Compound; Space group; System; Theory; Remark; Result
zinc-blende SiC; -; pair made of antisite C on the Si sublattice and antisite C on the Si sublattice, lowest-energy structure taken separately for each charge; DD-r2SCAN; "the pair may not be bound; not checked against measurements"; "relaxation volume (charge 0) -19.2 Å³; slope of the formation energy with tensile biaxial strain in the (001) plane (charge 0, minimum over orientations) 370 meV/%; slope of the formation energy with tensile biaxial strain in the (001) plane (charge 0, maximum over orientations) 396 meV/%; slope of the formation energy with tensile strain under uniaxial stress along [110] (charge 0, minimum over orientations) 196 meV/%; slope of the formation energy with tensile strain under uniaxial stress along [110] (charge 0, maximum over orientations) 212 meV/%"
amorphous InGaZnO4 surface at a coverage of 6.9 OH per nm²; -; "surface Ga atom (bonded to 4 O, and to N of the adsorbate; 1.0 Å below the adsorbate-free surface's top heavy atom) beside the adsorbed product of the step O-Hf(NMe2)3* + H2O → O-Hf(NMe2)2(OH)* + HNMe2 (earlier: Hf(NMe2)4 binds at O-H and loses NMe2 as HNMe2), surface coverage 0.86 nm⁻²"; r2SCAN ΔSCF on r2SCAN+rVV10 geometries; "its lab check passed, but had no case like this; one small patch, and a learned potential made the glass; the surface is metastable, as it has a lower form; its calibration, in a metal, may not carry over; the product may have lower forms"; core-level Ga 2p3/2 binding energy (from the vacuum level of the adsorbate-free surface, calibrated to one measured line) 1121.82 eV
β-Ga2O3; -; pair made of a N substitutional on O and a Cl substitutional on O, charge +1, spin 1/2, on the O site with 3 Ga at a mean 1.91 Å and the O site with 3 Ga at a mean 1.87 Å, about C1 symmetry, nucleus: O with 3 Ga at 1.84 to 1.97 Å, 2.67 Å from the atom with the most spin; r2SCAN on HSE06 geometries; in a test radical the isotropic part was over 25% off the all-electron value; "isotropic ¹⁷O hyperfine coupling a -25.0 MHz; axial ¹⁷O hyperfine coupling b (A∥ = a + 2b) -11.3 MHz"
cubic Y2O3; No. 206; Sn substitutional on Y, charge 0, spin 1/2, on the Y site with 6 O at a mean 2.28 Å, about S6 symmetry, nucleus: Y with 6 O at 2.25 to 2.33 Å, 3.51 Å from the atom with the most spin, mean of 6 alike; DD-PBE0 on HSE06 geometries; this charge is never the stable one; net spin on the atom (in its Voronoi cell) 0.007 electrons
tetragonal rutile SnO2; -; Ru substitutional on Sn, charge 0, spin 1, about D2h symmetry, nucleus: Sn with 6 O at 2.06 to 2.07 Å, 3.19 Å from the atom with the most spin, mean of 2 alike; HSE06; -; "net spin on the atom (in its Voronoi cell) -0.002 electrons; net s spin on the atom (in its PAW sphere) -0.003 electrons; net p spin on the atom (in its PAW sphere) -0.001 electrons; net d spin on the atom (in its PAW sphere) -0.001 electrons"
ZrHfO4; No. 7; pair made of a Sr substitutional on Hf and a Mg substitutional on Hf, polar orthorhombic phase, Hf and Zr in alternate (001) planes, charge -1, spin 1/2, about C1 symmetry, nucleus: O with 1 Hf at 2.09 Å, 2 Zr at 2.10 to 2.20 Å and 1 Mg at 2.31 Å, 2.85 Å from the atom with the most spin; HSE06; this charge is never the stable one; "principal ¹⁷O hyperfine value (smallest in size) -2.94 MHz; principal ¹⁷O hyperfine value (middle in size) -3.02 MHz; principal ¹⁷O hyperfine value (largest in size) -10.9 MHz; core-polarization part of the isotropic ¹⁷O hyperfine coupling 1.94 MHz"
Al; Fm-3m; Mn-H pair (Mn on Al's site and interstitial H), 108-site supercell, 3.35 Å apart, sharing 2 host neighbours, H beside 4 Al; RPBE on rescaled r2SCAN geometries; not checked against measurements; binding energy (positive if they attract) 0.034 eV
homogeneous gas-phase protolytic reaction between Pt(CH3)2(CO)2 and N2H4 producing Pt(NH2NH)(CH3)(CO)2 and CH4; -; -; PW6B95-D3(BJ)//ωB97X-D3(BJ); the same calculation in ωB97M-V missed its lab check on transition metals' reaction enthalpies; reaction enthalpy at 298 K -26.5 kJ/mol
amorphous gallium zinc oxide with an atomic Ga:Zn ratio of 1:2; -; "O atom (neighbours Ga at 1.94 Å (which has 4 O), Zn at 1.99 Å (4 O), Zn at 2.04 Å (3 O), Ga at 2.10 Å (5 O); 2.61 Å from the defect) at interstitial H (charge -1; as H on metal; nearest metals Zn at 1.6 Å, Zn at 1.7 Å, Ga at 2.5 Å, Zn at 2.9 Å and Zn at 2.9 Å)"; r²SCAN; "such values missed their lab check; a learned potential made the glass; usually not the lowest form at this charge; includes a lasting rearrangement of the glass"; "quadrupole coupling C_Q of ¹⁷O -2.38 MHz; field-gradient asymmetry η 0.24"
Ge4SeS3; No. 2; Li interstitial defect, ordered phase of the alloy; DD-RSH-CAM + a hydrogenic model with r2SCAN's band mass; "a lower state may be missing; this method missed its lab check"; "transition level above valence band (+1/0) 1.54 eV; transition level below conduction band (+1/0) 0.03 eV"
c-In2O3; -; pair made of a Ga substitutional on In and a C substitutional on O, charge +3, spin 1/2, on the In site with 6 O at a mean 2.19 Å, about C1 symmetry, nucleus: In with 5 O at 2.09 to 2.20 Å, with the most spin; HSE06; "probably depends on the cell's size; the isotropic part lacks core polarization"; "principal ¹¹⁵In hyperfine value (smallest in size) 799 MHz; principal ¹¹⁵In hyperfine value (middle in size) 800 MHz; principal ¹¹⁵In hyperfine value (largest in size) 839 MHz"
nitrided SiO2 on the (0001) and (000-1) faces of 4H-SiC; -; "Si atom (bonded to 1 H at 1.46 Å, 2 O at 1.62 to 1.65 Å and 1 N at 1.72 Å; bonded to the added H; 1.8 Å into the amorphous SiO2 from the interface at the Si face (0001) of 4H-SiC) at an O vacancy with added 2 H (charge 0; 1.3 Å into the amorphous SiO2 from the interface at the Si face (0001) of 4H-SiC) in a stack"; r2SCAN ΔSCF on HSE06 geometries; "atoms' shifts narrowly missed their lab check; one small model of the interface; the frozen core made Si's shifts 12% too large in test molecules"; core-level Si 2p binding-energy shift (relative to the same atom without the defect) -0.60 eV
Ir; No. 225; substitutional Os dopant; r²SCAN; not checked against measurements; solution energy (against bulk Os) -0.01 eV
RuTi; Pm-3m; interstitial O, under 1 bar each of H2O and H2, if no compound forms; PBEsol on rescaled r2SCAN geometries; not checked against measurements; "log10 of the solubility in O atoms per host atom (100 °C) -14.4; log10 of the solubility in O atoms per host atom (400 °C) -8.8; log10 of the solubility in O atoms per host atom (800 °C) -6.0"
α-cristobalite SiO2(101) with 2.4 OSiMe3 and 2.4 OH per nm²; -; reaction O-H* + InMe3 → O-InMe2* + CH4 (first ligand exchange), cell area 1.63 nm²; rev-vdW-DF2//r2SCAN+rVV10; not checked against measurements; "adsorption energy before reaction (negative if bound) -0.53 eV; reaction energy (from the separated reactants to the separated products) -1.06 eV; reaction energy (from the separated reactants to the separated products, at the best site found) -1.45 eV; reaction energy (from the separated reactants to the adsorbed products, before desorption) -1.27 eV; desorption energy of the gaseous product 0.21 eV"
amorphous SiO2 with one OH group per six Si atoms (Si36O75H6 model); -; reaction Si-OH + CH3OH → Si-OCH3 + H2O of one molecule with one Si-OH bond, for a representative 1.61 Å bond between the Si under attack (bound to 4 O) and the leaving-group O (bound to 1 H and 1 Si, bond angle 122°); PBE0-D3(BJ) on r2SCAN+rVV10 geometries; "the glass is a bond-switching model; the highest of 2 saddles"; calculated gap of the cell at Γ (at the transition state) 7.14 eV